First-principles data

According to PBEsol, ordered Mg$_{0.5}$Zn$_{1.5}$MnSe$_3$ in P$\bar{6}$2m (remark: doubtful: the cell and its end members may not have kept one structure) has a formation energy referenced to the P$\bar{6}$2m phases of MgMn$_5$Se$_6$ and MgZn$_5$Se$_6$ of 4.709 meV/atom.